Computed values

Mg₂RhGa (space group P6₃/mmc) / r2SCAN / Rh 4d partial density of states at the Fermi level per eV per Rh atom: 0.59 / Ga 4s partial density of states at the Fermi level per eV per Ga atom: 0.067 / Ga 4p partial density of states at the Fermi level per eV per Ga atom: 0.94
Au₆Zn₈Ga (space group R-3) / r2SCAN / elastic modulus c15: 8.5 GPa
RbMo2O2F9 (space group P2/c) / r²SCAN+rVV10 / hole mass 19° off the ab-plane normal: 15 mₑ / hole effective mass at 19° from the a axis: 35 mₑ / mh* (∥ b): 36 mₑ
Ti₂Fe₃Zn (space group P6₃/mmc) / r2SCAN / ⟨q_Bader⟩(Ti): 1.23 e / ⟨q_Bader⟩(Fe): -0.63 e / ⟨q_Bader⟩(Zn): -0.57 e
NaTaN₂ (space group R-3m) / HSE06 / calculated smallest direct band-gap energy Eg,dir: 2.92 eV / calculated fundamental gap including spin–orbit effects: 2.18 eV / calculated minimum direct band gap with spin-orbit coupling: 2.81 eV
Ti6AgIn5 (space group Cmmm) / r2SCAN / nearest-neighbour Ag–In distance: 2.90 angstrom / nearest-neighbour Ti–In distance: 2.95 angstrom / Ti–Ti nearest-neighbor distance: 2.95 angstrom / In–In nearest-neighbor distance: 2.96 angstrom
LaTiTaO₆ (space group C2) / r²SCAN shifted to the HSE06 gap / refractive index extrapolated to infinite wavelength: 2.08 / optical permittivity ε_opt: 4.32 / 589 nm refractive index: 2.13 / birefringence in the long-wavelength limit: 0.110 / refractive-index anisotropy at 589 nm: 0.120 / Vd: 32
RbK₂AgO₂ (space group Pnnm) / r2SCAN / ⟨q_Bader⟩(Rb): 0.80 e / ⟨q_Bader⟩(K): 0.79 e / ⟨q_Bader⟩(Ag): 0.21 e / ⟨q_Bader⟩(O): -1.29 e
Li2GeVO5 (space group P4/nmm) / r²SCAN+U / basal-plane hole effective mass: 44 mₑ / m*h,∥c: 37 mₑ
K2Li2PaSe4 (space group C2/m) / r²SCAN+rVV10 / bulk modulus B0: 32 GPa
SrCaPdAl (space group R3m) / r²SCAN+rVV10 / CIELAB lightness L*: 83 / CIE 1976 a* coordinate: 4 / b* value: 3 / colour coordinate C* (CIELAB): 5
Ta₃WSe₈ (space group Cm) / r²SCAN+rVV10 / Ta 5d electron count per atom (filled states): 3.9 / W 5d electron count per atom (filled states): 5.0 / EF-referenced center of mass of the occupied W 5d partial DOS: -2.73 eV / Se 4p electron count per atom (filled states): 4.3 / EF-referenced center of mass of the occupied Se 4p partial DOS: -3.23 eV